- tetragonal MgHgTe2 (space group I-42d, No. 122), antisite Te on the Hg sublattice, growth conditions most conducive to defect formation: r²SCAN+rVV10 with HSE06 band edges (remark: further charges may be stable) formation energy with Fermi level in mid gap 1.53 eV
- tetragonal ZnIn2SnP4 (space group I-42m, No. 121), antisite In on the Zn sublattice, growth conditions most conducive to defect formation: r²SCAN with HSE06 band edges formation energy with Fermi level in mid gap -0.04 eV